Calculated properties

ZrSi2 [Cmcm], interstitial H, under 1 bar of H2, if no compound forms / r2SCAN+rVV10 on rescaled r2SCAN geometries (remark: not checked against measurements) / log10 of the solubility in H atoms per host atom (100 °C): -16.4 / log10 of the solubility in H atoms per host atom (400 °C): -10.5 / log10 of the solubility in H atoms per host atom (800 °C): -7.8